First-principles data

Calculations on a surface Mo atom (bonded to H and 10 Mo, and to C of the adsorbate; level with the adsorbate-free surface's top heavy atom; one of 2 alike) beside intact adsorbed (2,4-dimethylpentadienyl)(ethylcyclopentadienyl)ruthenium on adsorbate-free Mo(110) (surface coverage 0.89 nm⁻²) with RPBE ΔSCF on r2SCAN+rVV10 geometries (remark: its lab check passed, but had no case like this; partly dissociated, with a bond stretched by over 18%) yield a Mo 3d5/2 BE (vs. E_F, one-point calibration to experiment) of 227.76 eV and a Mo 3d5/2 chemical shift referenced to the substrate's own Mo 3d5/2 line of -0.13 eV.

With PBEsol on r2SCAN+rVV10 geometries, we obtain for a capacitor stack at 0 V (film: wurtzite Al0.67Sc0.33N (0001), both electrodes: Ru (0001)) (8 cation planes thick, ordered alloy with zigzag chains of the rarer cation, hcp Ru strained to fit the film, abrupt single-domain model, polarized from bottom to top, with one N moved from the film's outermost layer into the electrode at the bottom interface, one per 83 Å², neutral cell) (remark: not checked against measurements) a N transfer energy from the film into the electrode of 2.77 eV.

Calculations on a Ga atom (bonded to 4 O; 3.24 Å from the defect) at interstitial H (charge -1; as H on metal; nearest metals Zn at 1.6 Å, Zn at 1.7 Å, Zn at 2.8 Å, Ga at 3.0 Å and Zn at 3.1 Å) in amorphous Ga-Zn oxide (Ga:Zn = 2:1) with LAK on r2SCAN geometries (remark: such values missed their lab check; a learned potential made the glass; usually not the lowest form at this charge) yield a NQCC C_Q for Ga-71 of 18.3 MHz.

With G0W0@ωB97X-D3(BJ)//ωB97X-D3(BJ), we obtain for gaseous RhMe3 (name: trimethylrhodium) (remark: not checked against measurements) a binding energy of occupied level 1 counted down from the HOMO, degenerate levels counted once of 8.1 eV, a binding energy of occupied level 2 counted down from the HOMO, degenerate levels counted once of 8.4 eV, a binding energy of occupied level 3 counted down from the HOMO, degenerate levels counted once of 10.1 eV, a binding energy of occupied level 4 counted down from the HOMO, degenerate levels counted once of 10.9 eV, a binding energy of occupied level 5 counted down from the HOMO, degenerate levels counted once of 13.4 eV and a binding energy of occupied level 6 counted down from the HOMO, degenerate levels counted once of 14.2 eV.

With CCSD(T)//ωB97X-D3(BJ), we obtain for the gas-phase dissociative ionization e⁻ + GaMe3(OMe2) → GaMe2(OMe2)⁺ + CH3 + 2 e⁻ (remark: not checked against measurements) a 0 K thermochemical limit for the reaction of 8.22 eV.

With r2SCAN on HSE06 geometries, we obtain for Ag on Si's site in 3C-SiC in F-43m (3C polytype, charge -2, spin 1/2, about C3v symmetry, nucleus: Si with 4 C at 1.82 to 1.90 Å, 4.97 Å from the atom with the most spin, mean of 3 alike) an integrated spin magnetization in the atom's Voronoi volume of 0.013 electrons.

Calculations on an Ti atom inserted into amorphous SiO2 (charge state +2, E_F at midgap, averaged over the lowest-energy site of each cell) with DD-PBE0 on r2SCAN geometries (remark: not checked against measurements; a learned potential made the glass) yield an incorporation energy relative to an isolated Ti atom of -4.31 eV.

With LAK on r2SCAN geometries, we obtain for a Zn atom (bonded to 4 O; 2.81 Å from the defect) at interstitial H (charge +1; as a hydroxyl; nearest metals Zn at 2.5 Å, Zn at 2.5 Å, Zn at 2.5 Å, Zn at 2.8 Å and Zn at 2.8 Å) in amorphous Ga-Zn oxide (Ga:Zn = 1:2) (remark: such values missed their lab check; a learned potential made the glass) a ⁶⁷Zn NQCC (C_Q) of -21.1 MHz.

Calculations on an O atom (bonded to H and C, and to Zr of the surface; donating an H bond to O) of intact adsorbed EtCOOH on pristine monoclinic ZrO2(-111) (surface coverage 0.75 nm⁻²) with r2SCAN ΔSCF on r2SCAN+rVV10 geometries (remark: its lab check passed, but had no case like this; at best metastable, as a reacted form is lower; a bond of the surface opens) yield an O 1s BE (vs. E_vac of the adsorbate-free surface, one-point calibration to experiment) of 537.56 eV, an O 1s chemical shift referenced to the substrate's own O 1s line of 2.41 eV, an initial-state contribution to the O 1s core-level shift relative to the substrate peak of 1.24 eV and a core-hole screening contribution to the O 1s BE shift relative to the substrate signal of 1.17 eV.

Calculations on the fragmentation of adsorbed SiH3Cl into adsorbed SiH2Cl and one hydrogen adatom on the Si-terminated (112) face of tetragonal WSi2 with silicon predeposited at an areal density of 9.6 atoms/nm² (simulation cell of 1.24 nm² in the surface plane) with RPBE//rev-vdW-DF2 (remark: the surface itself rearranges; the reactant is unbound in this method, so this means little) yield a forward barrier E_a,fwd, referenced to the adsorbed reactant of 0.37 eV.

With r2SCAN, we obtain for an Y-on-Si substitution in ZrSi2 (zirconium disilicide) in Cmcm (lowest-energy inequivalent site) a net Bader charge of yttrium of 1.16 e, a local magnetic moment on Y of 0 Bohr magnetons, a trace of the relaxation volume tensor of 17.4 Å³, a minimum Y-Si distance of 2.84 Å and a minimum Y-Zr distance of 2.85 Å.

With LAK on r2SCAN geometries, we obtain for cubic SrTiO3 (Pm-3m) with W at 6.25% of the Ti positions and a dopant density of 1.0 × 10²¹ /cm³ (periodically repeated neutral dopants, lattice constants fixed at the undoped r2SCAN values, no SOC) (remark: the same calculation in HSE06 missed its lab check) a calculated doping-induced change in the separation of the host-like conduction and valence band edges of 0.069 eV.

Calculations on a V atom (in Cl2OV; bonded to O and 2 Cl, and to Si of the surface) of the adsorbed product of the step Si-H* + VOCl3 → Si-VOCl2* + HCl on 2×1-reconstructed Si(100) slab with both atoms of every dimer singly H-terminated (surface coverage 0.85 nm⁻²) with HSE06 ΔSCF on r2SCAN+rVV10 geometries (remark: not checked against measurements; the product may have lower forms; less sure, as electrons probably drifted into a level that the hole pulls down; less sure for a transition metal in a compound) yield a shift in vanadium 2p3/2 binding energy from that of vanadium bonded to O and 3 Cl in VOCl3 vapour of -4.70 eV.

Calculations on an In atom (bonded to 5 O; 2.77 Å from the defect) at interstitial H (charge +1; as a hydroxyl; nearest metals In at 2.5 Å, In at 2.7 Å, In at 2.8 Å, Zn at 2.9 Å and Zn at 3.1 Å) in amorphous In-Ga-Zn oxide (In:Ga:Zn = 2:1:3) with r2SCAN (remark: not checked against measurements; a learned potential made the glass; without the cell's charged background, about 0.2 eV higher per unit of positive charge; with the core hole its sign may differ) yield an initial-state In 1s core-level binding energy shift relative to the In average in the defect-free film of 0.54 eV and a change in the atom's initial-state In 1s binding energy on introducing the defect of 0.30 eV.

With HSE06 on r2SCAN+rVV10 geometries, we obtain for monoclinic (P21/c) Hf0.5Zr0.5O2 with Y on 3.12% of the cation sites and H on 1.56% of the anion sites (stress-free, one quasi-random Zr16Hf15YO63H cell) (remark: not checked against measurements) an energy relative to the polar orthorhombic Pca2_1 phase of -62.7 meV per formula unit.

With r2SCAN, we obtain for interstitial H in non-crystalline In-Si oxide of metal ratio In:Si = 14:1 (realization no. 1 of the 152-atom cell, electron chemical potential at the CBM, atomic reference ½H2) (remark: a learned potential made the glass; the activation energy is too high, to judge by measurements on In-Ga-Zn oxides) an E_f + E_m (lowest formation energy, long-range migration barrier), q = +1 of -0.29 eV.

With r2SCAN+rVV10//rev-vdW-DF2, we obtain for the surface reaction in which Rh(chd)* and O* give Rh* and cyclo[CH(O)CHCH2CH2CHCH]* on a Rh(100) slab (chd: 1,3-cyclohexadiene) (remark: this method puts whole depositions too far uphill) a Δ_rE for separately adsorbed species of 0.59 eV.

With RPBE on rescaled PBEsol geometries, we obtain for the solute Mg on the (100) surface of Cu in Fm-3m (unreconstructed, with the step along [011], on the vicinal (9 -1 1) surface with terraces 11.4 Å wide, one Mg per 7.6 Å of step, relative to Mg in place of a top-layer Cu atom in the terrace's middle) (remark: not checked against measurements) a site energy for substitution of a step-edge Cu atom of 0.07 eV, a site energy for substitution of a top-layer Cu atom at the foot of the step of 0.17 eV, an E_site (solute adatom attached to the step, μ_Cu = E_bulk per atom) of 0.18 eV and a site energy as a terrace adatom (extra Cu atom referenced to the bulk) of 0.65 eV.

With optB88-vdW//rev-vdW-DF2, we obtain for HCHO* dissociation to HCO* and H* on the Ir(111) surface with 1.9 preadsorbed EtCp ligands per nm² (simulation cell of 1.61 nm² in the surface plane) (remark: the same calculation in rev-vdW-DF2 missed its lab check on clean surfaces' barriers; the saddle is mainly another motion than the bond's breaking; the clean surface's cell may differ in width; the clean surface's value is doubtful) an E_TS(covered) − E_TS(clean), both relative to the gas phase of 0.00 eV.

With HSE06, we obtain for interstitial hydrogen near the interface between SiO2 and Si(001) (0.4 Å into amorphous SiO2 from interface 1, bonded to 1 O at charge +1 and to 1 Si at charge -1, E_F at the Si VBM, H2 molecule reference) (remark: one site in one model; its rebonding leaves an atom further out short of a bond; not checked against measurements) a formation energy, charge state 0 of 1.52 eV.

Calculations on a vanadium-on-Mg substitution in MgO (magnesia) in Fm-3m (charge +2, spin 1/2, about D4h symmetry, nucleus: O with 6 Mg at 2.06 to 2.12 Å, 4.68 Å from the atom with the most spin, mean of 8 alike) with PBEsol on HSE06 geometries yield a ¹⁷O isotropic hyperfine coupling constant of -0.38 MHz, an anisotropic ¹⁷O hyperfine coupling constant b (A∥ = a + 2b) of -0.22 MHz, a C_Q(¹⁷O) of -0.18 MHz and an integrated spin magnetization in the atom's Voronoi volume of 0.001 electrons.

With ωB97M-V/SMD//B3LYP-D4, we obtain for aqueous Si-Si hydrolysis in SiGe modeled as the SiF3-Si(SiH3)2GeH3 cluster (associative reaction in pure water with 3 more waters included explicitly, alternative to the lowest route found) (remark: this method missed its lab check) a ΔG‡ at 25 °C (maximum rise in G from the reactants or any prior minimum) of 72.5 kJ mol⁻¹.

Calculations on the band of the bend of OH bonded to Si (mixed with the Si-O stretch of OH bonded to Si; motion of the slab's own bonds; the lower in wavenumber of 2 such; 5 modes per cell) at the reacting site before the step O-H* + HfCl4 → O-HfCl3* + HCl on amorphous SiO2 slab bearing 4.1 OH per square nanometer of surface (lateral cell size 1.5 nm²) with r2SCAN+rVV10 (remark: such values missed their lab check in r2SCAN+rVV10; one small patch, and a learned potential made the glass) yield a min. harmonic freq. in the band of 846 cm⁻¹, a harmonic frequency ω of the band's highest-frequency mode of 928 cm⁻¹, a harmonic wavenumber ν̃ probed by a surface-normal electric field of 873 cm⁻¹ and a ν̃_harm for in-plane polarised light of 887 cm⁻¹.

Calculations on rhombohedral (R3m) InGaZnO4 in which 4% of the In is replaced by Ti ([Ti] = 4.9×10²⁰ cm⁻³) (crystal with separate Ga and Zn layers, neutral dopants in a periodic supercell, undoped r2SCAN lattice parameters, without SOC) with r2SCAN (remark: not checked against measurements) yield an electron–dopant scattering potential (rms matrix element × cell volume) for states 0.50 Å⁻¹ apart and 0.80 eV from the band edge of 13 eV Å³.